We ran DFT-r2SCAN on an O atom (bonded to 2 In, 1 Ga and 1 Zn; 3.12 Å from the defect) at an O vacancy holding one H (charge +1; as H on metal; the missing O was bonded to 1 In, 2 Ga and 1 Zn; nearest metals Zn at 2.0 Å, Ga at 2.2 Å, In at 2.3 Å, Zn at 3.3 Å and Ga at 3.4 Å) in InGaZnO$_4$ in the amorphous state (remark: not checked against measurements; a learned potential made the glass; includes a lasting rearrangement of the glass; without the cell's charged background, about 0.2 eV higher per unit of positive charge; with the core hole its sign may differ) and found that its ΔE$_B$(O 1s, initial state) with respect to the pristine-film O average is -0.08 eV and its O 1s binding energy shift in the initial-state approximation, relative to the same atom without the defect is -0.07 eV.